Simulation summary

## bare Si(100), with buckled dimers (p(2×2)), band of the C-C stretch of CH3 bonded to C (one mode per cell) at the reacting site after the step Hf(NEtMe)4 → Hf(NEtMe)3* + NEtMe*, 1.2 nm² cell
PBEsol results
remark: not checked against measurements; the product may have lower forms; rough, from few k-points
integrated IR absorption intensity per cell, summed over both in-plane polarisations: 4.4 km/mol

## pristine α-Al2O3(0001), band of the symmetric C-H stretch of CH3 bonded to Si (3 modes per cell) at the reacting site after the step SiMe3(NMe2) → SiMe3* + NMe2*, slab model with a cell area of 1.4 nm²
PBEsol results
remark: not checked against measurements; the product may have lower forms; rough, from few k-points
integrated IR absorption intensity per cell, summed over both in-plane polarisations: 32 km/mol